AgGaTe2 (silver gallium telluride) (I-42d, tetragonal), (110)-plane biaxial strain: +1.5% by PET-OMat-S (machine-learned potential) (remark: without LO-TO splitting) -> highest phonon wavenumber at q = 0 (without LO–TO splitting) 186 1/cm
RbPtH2 (Cmcm) by PET-MAD-S 1.6 (machine-learned potential) (remark: without LO-TO splitting) -> highest phonon wavenumber at q = 0 (without LO–TO splitting) 1508 1/cm
InAlPBi (P2221, orthorhombic) by DFT-PBEsol (remark: without LO-TO splitting) -> highest phonon wavenumber at q = 0 (without LO–TO splitting) 363 1/cm
CaLa2Se4 (Fd-3m, cubic) by DFT-PBEsol (remark: without LO-TO splitting) -> highest phonon wavenumber at q = 0 (without LO–TO splitting) 194 1/cm
Ta3Te (Pm-3n, cubic) by DFT (LDA) (remark: without LO-TO splitting) -> highest phonon wavenumber at q = 0 (without LO–TO splitting) 232 1/cm
BeCd3S2Se2 (R3m, rhombohedral) by DFT-PBEsol (remark: without LO-TO splitting) -> highest phonon wavenumber at q = 0 (without LO–TO splitting) 587 1/cm
Be2Cd2STe3 (P-4m2), on the lattice of Be2Zn2STe3 by DFT-r2SCAN (remark: without LO-TO splitting) -> highest phonon wavenumber at q = 0 (without LO–TO splitting) 508 1/cm
ordered AlP0.5As0.5 (R-3m, rhombohedral) by DFT-r2SCAN (remark: without LO-TO splitting) -> highest phonon wavenumber at q = 0 (without LO–TO splitting) 427 1/cm